Computed values

At the HISS level, La incorporated on the Hf sublattice (LaHf) in baddeleyite-type HfO2 (total magnetization (μB): 2 for q = +1, 1 for q = 0) (remark: the same atoms are lower as another defect; the host also self-traps holes; such values missed their lab check) shows a vertical photoionization energy (hole release from charge +1) of 2.20 eV.
According to HSE06, Mg on Zn's site next to a vacancy of O in InGaZnO4 (P2/m) (with its cations ordered, on the O site with 3 In + 1 Zn neighbours at a mean 2.12 Å, net spin 1 μB at charge +1 and 0 μB at charge 0, in a metastable form at charge 0) (remark: one charge is never the lowest (negative U); the pair isn't bound at some charges; such energies were too low in their lab check) has a vertical photoionization energy (electron release from charge 0) of 1.43 eV and a vertical emission energy if radiative (hole capture at charge 0) of 1.59 eV.
At the r²SCAN level, C on O's site in β-Ga2O3 (C2/m) (on the O site with 3 Ga neighbours at a mean 1.87 Å, net spin 1 μB at charge +1 and 0 μB at charge 0) (remark: one charge is never the lowest (negative U); the host also self-traps holes; such energies were too low in their lab check) shows a vertical photoionization energy (hole release from charge +1) of 2.47 eV.
At the DD-r2SCAN level, Zr on Si's site in beta-Si3N4 (P63/m) (net spin 1 μB at charge -1 and 0 μB at charge -2) (remark: such values missed their lab check) shows a vertical photoionization energy (electron release from charge -2) of 2.73 eV and a vertical emission energy if radiative (hole capture at charge -2) of 4.22 eV.
At the r²SCAN level, interstitial Pt (Pt_{i}) in alpha-quartz SiO2 (P3_221) (spin state with total moment 1 μB for defect charge -1 and 0 μB for defect charge -2, metastable form of the defect at charge -2) (remark: one charge is never the lowest (negative U); such energies were too low in their lab check) shows a vertical photoionization energy (electron release from charge -2) of 2.59 eV and a vertical emission energy if radiative (hole capture at charge -2) of 4.02 eV.
According to HISS, Al on Zr's site in monoclinic ZrO2 (P21/c) (net spin 1 μB at charge 0 and 0 μB at charge -1) (remark: the same atoms are lower as another defect; the host also self-traps holes; such values missed their lab check) has a vertical photoionization energy (hole release from charge 0) of 3.12 eV.